Calculated properties

Calculations on Y₂NbC₂ [C2/c, monoclinic] with DFT-r2SCAN yield an elastic modulus c44 of 69.2 GPa, an elastic modulus c55 of 108 GPa, an elastic modulus c66 of 74.8 GPa, an elastic modulus c15 of -17.8 GPa, an elastic modulus c25 of 13.1 GPa and an elastic modulus c35 of -15.4 GPa. With r²SCAN+U, we obtain for MnCr₂RuO₈ [Cmmm, orthorhombic] an elastic modulus c44 of 134 GPa, an elastic modulus c55 of 124 GPa and an elastic modulus c66 of 37.4 GPa. Calculations on Y₂Rh₂In [C2/c, monoclinic] with DFT-r2SCAN yield an elastic modulus c11 of 150 GPa, an elastic modulus c12 of 78.3 GPa, an elastic modulus c13 of 77.0 GPa, an elastic modulus c22 of 142 GPa, an elastic modulus c23 of 86.0 GPa and an elastic modulus c33 of 147 GPa. Calculations on TaPt₅ [C2/m, monoclinic] with DFT-r2SCAN yield an elastic modulus c11 of 369 GPa, an elastic modulus c12 of 232 GPa, an elastic modulus c13 of 197 GPa, an elastic modulus c22 of 385 GPa, an elastic modulus c23 of 235 GPa and an elastic modulus c33 of 388 GPa. Calculations on Ca2LaHfAs4 [P2/m] with r²SCAN+rVV10 yield an elastic modulus c46 of 18.3 GPa. Calculations on ScPt₅ [Cmmm, orthorhombic] with DFT-r2SCAN yield an elastic modulus c11 of 299 GPa, an elastic modulus c12 of 189 GPa, an elastic modulus c13 of 202 GPa, an elastic modulus c22 of 316 GPa, an elastic modulus c23 of 184 GPa and an elastic modulus c33 of 315 GPa. Calculations on Ti₄FeRu [Amm2, orthorhombic] with DFT-r2SCAN yield an elastic modulus c11 of 255 GPa, an elastic modulus c12 of 72.5 GPa, an elastic modulus c13 of 104 GPa, an elastic modulus c22 of 265 GPa, an elastic modulus c23 of 84.1 GPa and an elastic modulus c33 of 259 GPa. Calculations on CaRuAl4 [Pmma] with DFT-r2SCAN yield an elastic modulus c11 of 129 GPa, an elastic modulus c12 of 70.3 GPa, an elastic modulus c13 of 46.1 GPa, an elastic modulus c22 of 140 GPa, an elastic modulus c23 of 45.1 GPa and an elastic modulus c33 of 126 GPa. Calculations on MgGe2VO6 [P21/c] with r²SCAN+U yield an elastic modulus c11 of 214 GPa, an elastic modulus c12 of 93.4 GPa, an elastic modulus c13 of 97.4 GPa, an elastic modulus c22 of 177 GPa, an elastic modulus c23 of 77.3 GPa and an elastic modulus c33 of 185 GPa. Calculations on PdTeO₃ [P2₁/m, monoclinic] with r²SCAN+rVV10 yield an elastic modulus c44 of 31.1 GPa, an elastic modulus c55 of 30.9 GPa, an elastic modulus c66 of 13.9 GPa, an elastic modulus c15 of -2.0 GPa, an elastic modulus c25 of -24.7 GPa and an elastic modulus c35 of 18.3 GPa. With DFT-r2SCAN, we obtain for Cr3PtB3 [Cmcm] an elastic modulus c44 of 155 GPa, an elastic modulus c55 of 190 GPa and an elastic modulus c66 of 164 GPa. With DFT-r2SCAN, we obtain for CoPd₅Se [P4/mmm, tetragonal] an elastic modulus c11 of 208 GPa, an elastic modulus c12 of 123 GPa, an elastic modulus c13 of 130 GPa, an elastic modulus c33 of 188 GPa, an elastic modulus c44 of 60.8 GPa and an elastic modulus c66 of 63.5 GPa. With r²SCAN+U, we obtain for ZnMnP₂O₇ [P-1, triclinic] an elastic modulus c11 of 170 GPa, an elastic modulus c12 of 129 GPa, an elastic modulus c13 of 92.3 GPa, an elastic modulus c22 of 231 GPa, an elastic modulus c23 of 83.3 GPa and an elastic modulus c33 of 185 GPa. Calculations on ScMgAl₂ [P4/mmm, tetragonal] with DFT-r2SCAN yield an elastic modulus c11 of 150 GPa, an elastic modulus c12 of 26.3 GPa, an elastic modulus c13 of 44.9 GPa, an elastic modulus c33 of 148 GPa, an elastic modulus c44 of 75.7 GPa and an elastic modulus c66 of 72.6 GPa. With r²SCAN+rVV10, we obtain for C2H8Co2O8P2 [P21/c] an elastic modulus c46 of -0.7 GPa. With r²SCAN+rVV10, we obtain for AlSbSe₄ [C2/m, monoclinic] an elastic modulus c11 of 23.7 GPa, an elastic modulus c12 of 16.9 GPa, an elastic modulus c13 of 24.4 GPa, an elastic modulus c22 of 105 GPa, an elastic modulus c23 of 31.3 GPa and an elastic modulus c33 of 109 GPa. Calculations on InS (indium(II) sulfide) [C2/m, monoclinic] with r²SCAN+rVV10 yield an elastic modulus c46 of -4.7 GPa. With r²SCAN+rVV10, we obtain for C₁₃H₁₄BN₃O [P1, triclinic] an elastic modulus c44 of 5.6 GPa, an elastic modulus c55 of 8.1 GPa, an elastic modulus c66 of 4.6 GPa, an elastic modulus c14 of -1.6 GPa, an elastic modulus c15 of -0.6 GPa and an elastic modulus c16 of 0.1 GPa. With DFT-r2SCAN, we obtain for Ba₂BiO₄ [P1, triclinic] an elastic modulus c45 of -0.6 GPa, an elastic modulus c46 of 1.6 GPa and an elastic modulus c56 of 1.2 GPa. With DFT-r2SCAN, we obtain for LiRuF₆ [R-3, rhombohedral] an elastic modulus c11 of 37.3 GPa, an elastic modulus c12 of -3.4 GPa, an elastic modulus c13 of 15.1 GPa, an elastic modulus c33 of 60.3 GPa, an elastic modulus c44 of 24.4 GPa and an elastic modulus c14 of -7.3 GPa. With r²SCAN+U, we obtain for Ca₂Fe(BO₃)₂ [P-1, triclinic] an elastic modulus c44 of 16.6 GPa, an elastic modulus c55 of 49.4 GPa, an elastic modulus c66 of 56.9 GPa, an elastic modulus c14 of -8.8 GPa, an elastic modulus c15 of 26.7 GPa and an elastic modulus c16 of -19.7 GPa. With DFT-r2SCAN, we obtain for Sc3Ni2PdSn3 [P-62m] an elastic modulus c11 of 193 GPa, an elastic modulus c12 of 76.0 GPa, an elastic modulus c13 of 92.4 GPa, an elastic modulus c33 of 129 GPa and an elastic modulus c44 of 79.4 GPa. With DFT-r2SCAN, we obtain for La₈PdAg₂ [C2/m, monoclinic] an elastic modulus c44 of 20.7 GPa, an elastic modulus c55 of 12.6 GPa, an elastic modulus c66 of 16.3 GPa, an elastic modulus c15 of 0.5 GPa, an elastic modulus c25 of 1.3 GPa and an elastic modulus c35 of -5.9 GPa. Calculations on V₅MoAl₂ [I4/mmm, tetragonal] with DFT-r2SCAN yield an elastic modulus c11 of 298 GPa, an elastic modulus c12 of 89.1 GPa, an elastic modulus c13 of 98.8 GPa, an elastic modulus c33 of 226 GPa, an elastic modulus c44 of 112 GPa and an elastic modulus c66 of 104 GPa.